compound & case & method & remark & result \\
\hline
cobalt cluster (n = 6) on a monolayer WS₂ support & most stable configuration found, no reaction with the surface & rev-vdW-DF2 & the same calculation in r2SCAN+rVV10 missed its lab check; rests on an intact structure that is metastable against reacting with the surface & cluster binding energy per atom vs. separated adatoms on the surface (positive = bound) 0.78 eV; detachment energy of one atom to an isolated adatom 1.46 eV; excess energy per atom relative to the bulk metal 1.89 eV; average binding energy per atom of the supported cluster, free-atom reference (positive = bound) 3.28 eV; fragmentation energy into adsorbed clusters of 4 and 2 atoms 1.60 eV; fragmentation energy into adsorbed clusters of 3 and 3 atoms 1.72 eV \\
amorphous SiO₂ film with Mo(110) top and bottom electrodes and 1.8 × 10¹⁴ cm⁻² of extra oxygen & Si atom (bonded to 2 O at 1.66 to 1.70 Å and 3 Mo at 2.63 to 2.80 Å; 3.3 Å from the defect's centre; 2.4 Å into the amorphous SiO2 from the electrode's outer plane) at Cl on O's site (2.0 Å into the amorphous SiO2 from the electrode's outer plane) in a stack & r2SCAN ΔSCF & atoms' shifts narrowly missed their lab check; one small model of the interface; the stack has a lower, rebuilt form; includes a wider rearrangement of the stack; atoms move off their sites; the shift's zero is unsure by a few tenths of an eV; the frozen core made Si's shifts 12% too large in test molecules & Si 2p CLS vs. the mean BE 3–5.5 Å from the metal in defect-free a-SiO₂ -3.08 eV \\